Computed values

cubic perovskite strontium titanate, substitutional chlorine on the oxygen site | DD-RSH-CAM | distance from the Cl atom to its nearest neighbour, Ti (charge +1): 2.32 Å | displacement of the Cl atom from the lattice site (charge +1): 0.26 Å
tetragonal lead titanate (P4mm, #99), chlorine in an interstitial position | hybrid DFT (HSE06) (remark: the guest may have taken a host atom's site) | distance from the Cl atom to its nearest neighbour, Ti (charge +1): 2.43 Å | distance from the Cl atom to its nearest neighbour, Ti (charge -1): 2.44 Å
rutile (titanium dioxide), substitutional chlorine on the oxygen site | DD-RSH-CAM | distance from the Cl atom to its nearest neighbour, Ti (charge +1): 2.31 Å | displacement of the Cl atom from the lattice site (charge +1): 0.20 Å | distance from the Cl atom to its nearest neighbour, Ti (charge 0): 2.31 Å | displacement of the Cl atom from the lattice site (charge 0): 0.15 Å